Calculated properties

| formula | space group | case | functional | result | measured |
|---|---|---|---|---|---|
| Cr2Ir2Co2GaSi | P-4m2 | - | PBEsol | density 11.81 g/cm³; mean distance to the nearest neighbour 2.503 Å; lattice constant a 4.097 Å; lattice constant c 5.901 Å; mean distance from the Cr site to its 8 nearest neighbours 2.525 Å | - |
| BiSCl | P3m1 | - | r2SCAN+D3(BJ) | density 5.459 g/cm³; mean distance to the nearest neighbour 2.784 Å; lattice constant a 4.016 Å; lattice constant c 6.020 Å; mean distance from the Cl site to its 3 nearest neighbours 2.919 Å | BiSCl (Pnma): density = 6.04 g/cm³ (298 K, X-ray) |
| CeNiRhSbSn | P4/nmm | - | PBEsol | density 9.237 g/cm³; mean distance to the nearest neighbour 2.644 Å; lattice constant a 4.329 Å; lattice constant c 10.40 Å; mean distance from the Ce site to its 16 nearest neighbours 3.337 Å | - |
| ordered Ba$_{0.5}$Sr$_{0.5}$Pb$_{2}$O$_{3}$ | Amm2 | - | HSE06 | density 7.444 g/cm³; mean distance to the nearest neighbour 2.261 Å; lattice constant a 7.985 Å; lattice constant b 6.315 Å; lattice constant c 10.17 Å; mean distance from the Pb site to its 3 nearest neighbours 2.209 Å | - |
| MnNi$_{4}$Pd$_{2}$Pt | P4/mmm | - | PBEsol | density 11.65 g/cm³; mean distance to the nearest neighbour 2.577 Å; lattice constant a 3.719 Å; lattice constant c 7.188 Å; mean distance from the Pd site to its 12 nearest neighbours 2.600 Å | - |
| CaNa2Se2 | P-3m1 | - | r²SCAN | density 3.159 g/cm³; mean distance to the nearest neighbour 2.862 Å; lattice constant a 4.493 Å; lattice constant c 7.335 Å; mean distance from the Na site to its 7 nearest neighbours 3.017 Å | - |
| KO$_{8}$Te$_{2}$V | C2/m | - | r²SCAN | density 4.071 g/cm³; mean distance to the nearest neighbour 1.935 Å; lattice constant a 8.682 Å; lattice constant b 5.691 Å; lattice constant c 7.824 Å; β of the conventional cell 92.71 ° | - |
| Cu$_{2}$F$_{6}$Rh | R$\bar{3}$ | - | rVV10 | density 4.653 g/cm³; mean distance to the nearest neighbour 1.995 Å; lattice constant a 5.406 Å; lattice constant c 14.55 Å; mean distance from the F site to its 2 nearest neighbours 2.004 Å | - |
| InNi$_{4}$U | F$\bar{4}$3m | +1.5% uniaxial strain along [110] | PBEsol | density 11.71 g/cm³; mean distance to the nearest neighbour 2.567 Å; shortest distance from U to its first shell of neighbours 2.838 Å; longest distance from U to its first shell of neighbours 3.007 Å; mean transverse strain -0.495 % | - |
| ordered Mg$_{0.4}$Zn$_{0.6}$S$_{0.4}$Se$_{0.6}$ | Imm2 | - | PBEsol | density 4.042 g/cm³; mean distance to the nearest neighbour 2.425 Å; lattice constant a 3.970 Å; lattice constant b 3.983 Å; lattice constant c 28.36 Å; mean distance from the Mg site to its 4 nearest neighbours 2.518 Å | - |
| AgHgPS$_{4}$ | I$\bar{4}$ | - | HSE06 | density 4.466 g/cm³; mean distance to the nearest neighbour 2.191 Å; lattice constant a 6.007 Å; lattice constant c 9.637 Å; mean distance from the Ag site to its 4 nearest neighbours 2.556 Å | - |
| Cs3NbO4 | I-42m | - | HSE06 | density 4.153 g/cm³; mean distance to the nearest neighbour 2.272 Å; lattice constant a 6.198 Å; lattice constant c 11.56 Å; mean distance from the Cs site to its 4 nearest neighbours 2.975 Å | - |
| CdSiAs2 | Ama2 | - | r²SCAN | density 4.924 g/cm³; mean distance to the nearest neighbour 2.411 Å; lattice constant a 8.308 Å; lattice constant b 8.340 Å; lattice constant c 11.31 Å; mean distance from the Si site to its 4 nearest neighbours 2.428 Å | CdSiAs2 (chalcopyrite, I-42d): density = 5.117 g/cm³ (X-ray) |
| GdSCl | P4/nmm | - | PBEsol | density 6.022 g/cm³; mean distance to the nearest neighbour 2.761 Å; lattice constant a 4.116 Å; lattice constant c 7.318 Å; mean distance from the Cl site to its 8 nearest neighbours 2.875 Å | - |
| F$_{4}$OW | C2/c | - | r2SCAN+rVV10 | density 5.386 g/cm³; mean distance to the nearest neighbour 1.802 Å; lattice constant a 18.30 Å; lattice constant b 5.580 Å; lattice constant c 14.59 Å; β of the conventional cell 114.0 ° | F4OW (monoclinic, C2/m): density = 5.07 g/cm³ |
| Ta7Cr | R-3m | - | r²SCAN | density 15.85 g/cm³; mean distance to the nearest neighbour 2.769 Å; lattice constant a 4.598 Å; lattice constant c 22.64 Å; mean distance from the Cr site to its 8 nearest neighbours 2.773 Å | - |
| S$_{7}$Y$_{2}$Zr$_{2}$ | Fd$\bar{3}$m | - | r²SCAN | density 3.751 g/cm³; mean distance to the nearest neighbour 2.599 Å; lattice constant a 12.75 Å; mean distance from the Y site to its 8 nearest neighbours 2.958 Å | - |
| Ga$_{2}$Ni$_{2}$PdRh | P4mm | - | r²SCAN | density 9.771 g/cm³; mean distance to the nearest neighbour 2.437 Å; lattice constant a 3.552 Å; lattice constant c 6.278 Å; mean distance from the Ga site to its 9 nearest neighbours 2.490 Å | - |
| Au$_{2}$BaS$_{3}$SeSi | C2 | C2 order with 40% unlike pairs | HSE06 | density 5.916 g/cm³; mean distance to the nearest neighbour 2.346 Å; lattice constant a 10.25 Å; lattice constant b 8.011 Å; lattice constant c 10.34 Å; β of the conventional cell 103.8 ° | - |
| BiNaO$_{6}$Sn$_{2}$ | P4/mmm | - | r²SCAN | density 7.156 g/cm³; mean distance to the nearest neighbour 2.170 Å; lattice constant a 4.026 Å; lattice constant c 8.096 Å; mean distance from the Bi site to its 12 nearest neighbours 2.743 Å | - |
| Al$_{4}$N$_{3}$P | R3m | - | r²SCAN | density 3.031 g/cm³; mean distance to the nearest neighbour 1.940 Å; lattice constant a 3.234 Å; lattice constant c 32.83 Å; mean distance from the Al site to its first shell of neighbours 1.940 Å | - |
| HgLi$_{2}$S$_{2}$Se$_{2}$Sn | Fmm2 | - | HSE06 | density 4.710 g/cm³; mean distance to the nearest neighbour 2.470 Å; lattice constant a 8.131 Å; lattice constant b 8.287 Å; lattice constant c 11.62 Å; mean distance from the Sn site to its 4 nearest neighbours 2.471 Å | - |
| C$_{5}$H$_{8}$NO$_{3}$PSe | P2$_{1}$/c | - | HSE06+D3 | density 1.964 g/cm³; mean distance to the nearest neighbour 1.163 Å; lattice constant a 8.024 Å; lattice constant b 11.09 Å; lattice constant c 9.150 Å; β of the conventional cell 94.39 ° | - |
| LiMgPtBi | F-43m | - | r²SCAN | density 9.846 g/cm³; mean distance to the nearest neighbour 2.878 Å; lattice constant a 6.647 Å; mean distance from the Bi site to its 8 nearest neighbours 2.878 Å | - |